DFT results

DFT-r2SCAN gives EuPd$_{3}$S$_{4}$ (space group Pm$\bar{3}$n) (remark: metallic, and in good metals electrons carry most of the heat) a bulk modulus divided by modulus of rigidity of 2.82, a longitudinal speed of sound of 4.87 km s⁻¹, a v$_{t}$ of 2.39 km s⁻¹, an average sound velocity of 2.68 km s⁻¹, a Debye temperature (Θ$_{D}$) of 300 K and a minimum lattice thermal conductivity κ$_{min}$ of 0.76 W/mK.
r2SCAN+rVV10 gives HoSc$_{2}$Se$_{6}$Tl$_{3}$ (space group C2/m) an electron effective mass along a of 0.75 mₑ, a conduction-band effective mass along b of 0.77 mₑ and an electron effective mass perpendicular to the ab plane of 7.3 mₑ.